{"compound": "Rh(CO)* → Rh* + CO* on the Al/Rh-terminated (110) surface of RhAl", "method": "harmonic transition-state theory on r²SCAN+rVV10//rev-vdW-DF2", "remark": "the same calculation in rev-vdW-DF2 missed its lab check on barriers", "log10 of the forward rate constant in s⁻¹ (200 °C)": 8.6, "log10 of the forward rate constant in s⁻¹ (300 °C)": 9.2, "log10 of the forward rate constant in s⁻¹ (400 °C)": 9.7, "log10 of the backward rate constant in s⁻¹ (300 °C, per site at unit coverages)": 10.7}
{"compound": "reaction Cu(hfac)2* → Cu(hfac)* + hfac* on Al-terminated θ-CuAl2(001) precovered with 0.5 hfac per nm²", "system": "1.83 nm² cell, hfac: hexafluoroacetylacetonate", "method": "harmonic transition-state theory on optB88-vdW//rev-vdW-DF2", "remark": "the same calculation in rev-vdW-DF2 missed its lab check on clean surfaces' barriers; an adsorbed state may be short-lived; it may split as it lands; the surface itself rearranges; no saddle was found on the path; may be too fast, as any rise to the separated fragments isn't counted", "log10 of the forward rate constant in s⁻¹ (200 °C)": 13.0, "log10 of the forward rate constant in s⁻¹ (300 °C)": 13.1, "log10 of the forward rate constant in s⁻¹ (400 °C)": 13.1}
{"compound": "CNH₂* → CNH* + H* on Cu(111)", "method": "harmonic transition-state theory on rev-vdW-DF2", "remark": "this method missed its lab check on barriers", "log10 of the forward rate constant in s⁻¹ (200 °C)": -0.8, "log10 of the forward rate constant in s⁻¹ (300 °C)": 1.6, "log10 of the forward rate constant in s⁻¹ (400 °C)": 3.4, "log10 of the backward rate constant in s⁻¹ (300 °C, per site at unit coverages)": 0.1}
{"compound": "AlH₂(hfac)* dissociation to AlH₂* + hfac* on the (0001) face of ruthenium", "system": "hfac: hexafluoroacetylacetonate", "method": "harmonic transition-state theory on r²SCAN+rVV10//rev-vdW-DF2", "remark": "the same calculation in rev-vdW-DF2 missed its lab check on barriers", "log10 of the forward rate constant in s⁻¹ (200 °C)": -0.3, "log10 of the forward rate constant in s⁻¹ (300 °C)": 2.0, "log10 of the forward rate constant in s⁻¹ (400 °C)": 3.7, "log10 of the backward rate constant in s⁻¹ (300 °C, per site at unit coverages)": 9.7, "log10 of the reaction probability per collision from the gas (300 °C)": 0.0}
{"compound": "reaction Al(CH3CH(CH2)CH3)2(CH3)* → Al(CH3CH(CH2)CH3)(CH3)* + CH3CH(CH2)CH3* on Al-terminated γ-TiAl(110)", "method": "harmonic transition-state theory on rev-vdW-DF2", "remark": "this method missed its lab check on barriers", "log10 of the forward rate constant in s⁻¹ (200 °C)": 11.8, "log10 of the forward rate constant in s⁻¹ (300 °C)": 12.1, "log10 of the forward rate constant in s⁻¹ (400 °C)": 12.2, "log10 of the backward rate constant in s⁻¹ (300 °C, per site at unit coverages)": 9.3, "log10 of the reaction probability per collision from the gas (300 °C)": 0.0}
{"compound": "the reaction CHCCHC* → CCHC* + CH* on Rh(111)", "method": "harmonic transition-state theory on optB88-vdW//rev-vdW-DF2", "remark": "the same calculation in rev-vdW-DF2 missed its lab check on barriers; a much lower path may exist", "log10 of the forward rate constant in s⁻¹ (200 °C)": -0.8, "log10 of the forward rate constant in s⁻¹ (300 °C)": 1.6, "log10 of the forward rate constant in s⁻¹ (400 °C)": 3.3, "log10 of the backward rate constant in s⁻¹ (300 °C, per site at unit coverages)": 2.2}
{"compound": "HF(ads) → F(ads) + H(ads) on Mo(110) with 10.7 F atoms per nm² preadsorbed", "system": "1.12 nm² cell", "method": "harmonic transition-state theory on RPBE//rev-vdW-DF2", "remark": "an adsorbed state may be short-lived; the layer has a lower arrangement that the search missed; the layer rearranges into a higher form than its reference, and a lower one may exist", "log10 of the forward rate constant in s⁻¹ (200 °C)": 9.5, "log10 of the forward rate constant in s⁻¹ (300 °C)": 10.2, "log10 of the forward rate constant in s⁻¹ (400 °C)": 10.7}
{"compound": "MoO(NH)Cl₂(ad) → Mo(NH)Cl₂(ad) + O(ad) on β-Mo₂N(001) (Mo/N-terminated)", "method": "harmonic transition-state theory on RPBE//rev-vdW-DF2", "remark": "the program warned about an electronic state", "log10 of the forward rate constant in s⁻¹ (200 °C)": -3.2, "log10 of the forward rate constant in s⁻¹ (300 °C)": -0.2, "log10 of the forward rate constant in s⁻¹ (400 °C)": 1.9, "log10 of the backward rate constant in s⁻¹ (300 °C, per site at unit coverages)": 8.0}
{"compound": "CO₂_ad → CO_ad + O_ad on RhSi(011) (MnP-type, Si-terminated, axes b < a < c)", "method": "harmonic transition-state theory on rev-vdW-DF2", "remark": "this method missed its lab check on barriers", "log10 of the forward rate constant in s⁻¹ (200 °C)": 6.9, "log10 of the forward rate constant in s⁻¹ (300 °C)": 8.1, "log10 of the forward rate constant in s⁻¹ (400 °C)": 8.9, "log10 of the backward rate constant in s⁻¹ (300 °C, per site at unit coverages)": 10.6, "log10 of the reaction probability per collision from the gas (300 °C)": -1.7}
{"compound": "the reaction AlClF* → AlF* + Cl* on Al/Ir-terminated IrAl(110)", "method": "harmonic transition-state theory on optB88-vdW//rev-vdW-DF2", "remark": "the same calculation in rev-vdW-DF2 missed its lab check on barriers", "log10 of the forward rate constant in s⁻¹ (200 °C)": 7.8, "log10 of the forward rate constant in s⁻¹ (300 °C)": 8.6, "log10 of the forward rate constant in s⁻¹ (400 °C)": 9.3, "log10 of the backward rate constant in s⁻¹ (300 °C, per site at unit coverages)": 11.3}
{"compound": "reaction BC* → B* + C* on Ni/Si-terminated NiSi(111)", "method": "harmonic transition-state theory on rev-vdW-DF2", "remark": "this method missed its lab check on barriers", "log10 of the forward rate constant in s⁻¹ (200 °C)": -0.2, "log10 of the forward rate constant in s⁻¹ (300 °C)": 2.1, "log10 of the forward rate constant in s⁻¹ (400 °C)": 3.8}
{"compound": "elementary step SiCl₂F₂* + * → SiCl₂F* + F* on CoSi₂(111) with Si termination", "method": "harmonic transition-state theory on r²SCAN+rVV10//rev-vdW-DF2", "remark": "the same calculation in rev-vdW-DF2 missed its lab check on barriers", "log10 of the forward rate constant in s⁻¹ (200 °C)": -0.2, "log10 of the forward rate constant in s⁻¹ (300 °C)": 2.0, "log10 of the forward rate constant in s⁻¹ (400 °C)": 3.5, "log10 of the backward rate constant in s⁻¹ (300 °C, per site at unit coverages)": -3.0, "log10 of the reaction probability per collision from the gas (300 °C)": -11.5}
{"compound": "MoI* + H* → Mo* + HI* on the silicon-terminated (110) surface of Mo₃Si", "method": "harmonic transition-state theory on r²SCAN+rVV10//rev-vdW-DF2", "remark": "the same calculation in rev-vdW-DF2 missed its lab check on barriers; probably too high; no saddle, and the path may rise further", "log10 of the forward rate constant in s⁻¹ (200 °C, per site at unit coverages)": -6.6, "log10 of the forward rate constant in s⁻¹ (300 °C, per site at unit coverages)": -2.9, "log10 of the forward rate constant in s⁻¹ (400 °C, per site at unit coverages)": -0.2, "log10 of the backward rate constant in s⁻¹ (300 °C, per site at unit coverages)": 12.6}
{"compound": "SiCl₃I* → SiCl₃* + I* on the Si-terminated tetragonal WSi₂(112) surface", "method": "harmonic transition-state theory on RPBE//rev-vdW-DF2", "remark": "the reactant is unbound in this method, so this means little", "log10 of the forward rate constant in s⁻¹ (200 °C)": 6.6, "log10 of the forward rate constant in s⁻¹ (300 °C)": 7.7, "log10 of the forward rate constant in s⁻¹ (400 °C)": 8.4}
{"compound": "reaction HCl* → Cl* + H* on Al/Ni-terminated NiAl(110) precovered with 8.5 O per nm²", "system": "0.94 nm² cell", "method": "harmonic transition-state theory on r²SCAN+rVV10//rev-vdW-DF2", "remark": "the same calculation in rev-vdW-DF2 missed its lab check on clean surfaces' barriers; the barrier may be too high, as the path starts above the reactants' lowest state; the surface itself rearranges; the layer rearranges into a higher form than its reference, and a lower one may exist", "log10 of the forward rate constant in s⁻¹ (200 °C)": 3.6, "log10 of the forward rate constant in s⁻¹ (300 °C)": 5.0, "log10 of the forward rate constant in s⁻¹ (400 °C)": 6.0, "log10 of the reaction probability per collision from the gas (300 °C, if the layer doesn't block it)": -6.8}
{"compound": "reaction SiCl4* → SiCl3* + Cl* on Si-terminated PtSi(011) (axes b < a < c) precovered with 15.8 Si per nm²", "system": "1.58 nm² cell", "method": "harmonic transition-state theory on optB88-vdW//rev-vdW-DF2", "remark": "the same calculation in rev-vdW-DF2 missed its lab check on clean surfaces' barriers; the search may have missed a lower arrangement of the layer; may be too fast, as any rise to the separated fragments isn't counted", "log10 of the forward rate constant in s⁻¹ (200 °C)": 6.2, "log10 of the forward rate constant in s⁻¹ (300 °C)": 7.2, "log10 of the forward rate constant in s⁻¹ (400 °C)": 8.0, "log10 of the reaction probability per collision from the gas (300 °C)": -4.0}
{"compound": "the reaction C2H5* → CH3* + CH2* on Si/Ti-terminated Ti5Si3(0001)", "method": "harmonic transition-state theory on RPBE//rev-vdW-DF2", "remark": "its magnetic state may differ from rev-vdW-DF2's; the program warned about an electronic state", "log10 of the forward rate constant in s⁻¹ (200 °C)": 1.8, "log10 of the forward rate constant in s⁻¹ (300 °C)": 4.0, "log10 of the forward rate constant in s⁻¹ (400 °C)": 5.5, "log10 of the backward rate constant in s⁻¹ (300 °C, per site at unit coverages)": -0.4}
{"compound": "C₂H₂* → 2 CH* on B-precovered Ir(111) (23.3 B/nm²)", "system": "1.03 nm² cell", "method": "harmonic transition-state theory on r²SCAN+rVV10//rev-vdW-DF2", "remark": "the same calculation in rev-vdW-DF2 missed its lab check on clean surfaces' barriers; the surface itself rearranges; the layer rearranges into a higher form than its reference, and a lower one may exist; the saddle has no imaginary mode on a rigid slab; the search may have missed a lower arrangement of the layer", "log10 of the forward rate constant in s⁻¹ (200 °C)": -3.1, "log10 of the forward rate constant in s⁻¹ (300 °C)": -0.2, "log10 of the forward rate constant in s⁻¹ (400 °C)": 1.8}
{"compound": "elementary step SiI₂N(CH₃)₂* + * → SiIN(CH₃)₂* + I* on NbSi₂(101̄2) with Si termination", "method": "harmonic transition-state theory on optB88-vdW//rev-vdW-DF2", "remark": "the same calculation in rev-vdW-DF2 missed its lab check on barriers", "log10 of the forward rate constant in s⁻¹ (200 °C)": 9.9, "log10 of the forward rate constant in s⁻¹ (300 °C)": 10.3, "log10 of the forward rate constant in s⁻¹ (400 °C)": 10.7, "log10 of the backward rate constant in s⁻¹ (300 °C, per site at unit coverages)": 4.6}
{"compound": "the reaction RuHF4* → RuF4* + H* on Al-terminated RuAl(100)", "method": "harmonic transition-state theory on rev-vdW-DF2", "remark": "this method missed its lab check on barriers", "log10 of the forward rate constant in s⁻¹ (200 °C)": 7.2, "log10 of the forward rate constant in s⁻¹ (300 °C)": 8.2, "log10 of the forward rate constant in s⁻¹ (400 °C)": 8.9, "log10 of the backward rate constant in s⁻¹ (300 °C, per site at unit coverages)": 5.8}
{"compound": "reaction Co(CH3CH(CH2)NC(CH3)NCH(CH3)CH3)(iPr-amd)* → Co(iPr-amd)* + CH3CH(CH2)NC(CH3)NCH(CH3)CH3* on Co(0001)", "system": "iPr-amd: N,N'-diisopropylacetamidinate", "method": "harmonic transition-state theory on optB88-vdW//rev-vdW-DF2", "remark": "the same calculation in rev-vdW-DF2 missed its lab check on barriers; the barrier may be far too high, as the path may not begin at the reactant's lowest pose; no saddle was found on the path", "log10 of the forward rate constant in s⁻¹ (200 °C)": 1.6, "log10 of the forward rate constant in s⁻¹ (300 °C)": 3.8, "log10 of the forward rate constant in s⁻¹ (400 °C)": 5.4, "log10 of the backward rate constant in s⁻¹ (300 °C, per site at unit coverages)": 2.2}
{"compound": "dissociation of adsorbed SiH₂ into adsorbed SiH and H on the Co/Si-terminated CoSi(100) surface", "method": "harmonic transition-state theory on optB88-vdW//rev-vdW-DF2", "remark": "the same calculation in rev-vdW-DF2 missed its lab check on barriers", "log10 of the forward rate constant in s⁻¹ (200 °C)": 11.4, "log10 of the forward rate constant in s⁻¹ (300 °C)": 11.8, "log10 of the forward rate constant in s⁻¹ (400 °C)": 12.0, "log10 of the backward rate constant in s⁻¹ (300 °C, per site at unit coverages)": 13.1}
{"compound": "SiH₂CH₃(ads) → SiHCH₃(ads) + H(ads) on Si-terminated IrSi(011) (axes b < a < c)", "method": "harmonic transition-state theory on r²SCAN+rVV10//rev-vdW-DF2", "remark": "the same calculation in rev-vdW-DF2 missed its lab check on barriers; no saddle was found on the path", "log10 of the forward rate constant in s⁻¹ (200 °C)": 10.1, "log10 of the forward rate constant in s⁻¹ (300 °C)": 10.7, "log10 of the forward rate constant in s⁻¹ (400 °C)": 11.2, "log10 of the backward rate constant in s⁻¹ (300 °C, per site at unit coverages)": 7.4}
{"compound": "reaction Ti(N(CH3)2)2Cl* → Ti(N(CH3)2)Cl* + N(CH3)2* on Al-terminated Al3Ti(110)", "method": "harmonic transition-state theory on r²SCAN+rVV10//rev-vdW-DF2", "remark": "the same calculation in rev-vdW-DF2 missed its lab check on barriers; may include the slab's own magnetism", "log10 of the forward rate constant in s⁻¹ (200 °C)": 4.2, "log10 of the forward rate constant in s⁻¹ (300 °C)": 5.7, "log10 of the forward rate constant in s⁻¹ (400 °C)": 6.8}
{"compound": "reaction MoCl₅* + H* → MoCl₄* + HCl* on Si-terminated Mo₅Si₃(110)", "method": "harmonic transition-state theory on RPBE//rev-vdW-DF2", "remark": "only an estimate, as no saddle converged; further bonds break past the saddle", "log10 of the forward rate constant in s⁻¹ (200 °C, per site at unit coverages)": -8.8, "log10 of the forward rate constant in s⁻¹ (300 °C, per site at unit coverages)": -4.6, "log10 of the forward rate constant in s⁻¹ (400 °C, per site at unit coverages)": -1.7}
{"compound": "surface reaction CH₃C(CH₂)NCHC* → CH₂C(CH₂)NCHC* + H* on the Ni-terminated δ-Ni₂Si(100) surface (axes b < a < c)", "method": "harmonic transition-state theory on rev-vdW-DF2", "remark": "this method missed its lab check on barriers; the surface itself rearranges", "log10 of the forward rate constant in s⁻¹ (200 °C)": 4.8, "log10 of the forward rate constant in s⁻¹ (300 °C)": 6.2, "log10 of the forward rate constant in s⁻¹ (400 °C)": 7.2, "log10 of the backward rate constant in s⁻¹ (300 °C, per site at unit coverages)": 8.2}
{"compound": "WO₂Cl₂* + SiH₃* → WO₂Cl* + SiH₃Cl* on W(110)", "method": "harmonic transition-state theory on RPBE//rev-vdW-DF2", "remark": "a pose with a barely broken bond is lower", "log10 of the forward rate constant in s⁻¹ (200 °C, per site at unit coverages)": 3.0, "log10 of the forward rate constant in s⁻¹ (300 °C, per site at unit coverages)": 4.8, "log10 of the forward rate constant in s⁻¹ (400 °C, per site at unit coverages)": 6.0}
{"compound": "reaction Ta((CH3)3CN)(N(CH3)2)3* → Ta((CH3)3CN)(CH3NCH2)(N(CH3)2)2* + H* on N-terminated ε-TaN(10-11)", "method": "harmonic transition-state theory on optB88-vdW//rev-vdW-DF2", "remark": "the same calculation in rev-vdW-DF2 missed its lab check on barriers", "log10 of the forward rate constant in s⁻¹ (200 °C)": 10.7, "log10 of the forward rate constant in s⁻¹ (300 °C)": 11.2, "log10 of the forward rate constant in s⁻¹ (400 °C)": 11.5, "log10 of the backward rate constant in s⁻¹ (300 °C, per site at unit coverages)": 1.4, "log10 of the reaction probability per collision from the gas (300 °C)": 0.0}
{"compound": "AlI₂* + CoCl₂* -> AlClI₂* + CoCl* on Al/Co-terminated CoAl (110)", "method": "harmonic transition-state theory on optB88-vdW//rev-vdW-DF2", "remark": "the same calculation in rev-vdW-DF2 missed its lab check on barriers; a bond is so stretched that an adsorbate may be little more than its pieces; close to its periodic image, so may depend on the cell's size; only an estimate, as no saddle converged; further bonds break past the saddle", "log10 of the forward rate constant in s⁻¹ (200 °C, per site at unit coverages)": 13.0, "log10 of the forward rate constant in s⁻¹ (300 °C, per site at unit coverages)": 13.1, "log10 of the forward rate constant in s⁻¹ (400 °C, per site at unit coverages)": 13.1}
{"compound": "the reaction NH3* → NH2* + H* on Si-terminated hexagonal MoSi2(10-11)", "method": "harmonic transition-state theory on r²SCAN+rVV10//rev-vdW-DF2", "remark": "the same calculation in rev-vdW-DF2 missed its lab check on barriers", "log10 of the forward rate constant in s⁻¹ (200 °C)": 4.7, "log10 of the forward rate constant in s⁻¹ (300 °C)": 6.1, "log10 of the forward rate constant in s⁻¹ (400 °C)": 7.1, "log10 of the backward rate constant in s⁻¹ (300 °C, per site at unit coverages)": -1.8, "log10 of the reaction probability per collision from the gas (300 °C)": -1.1}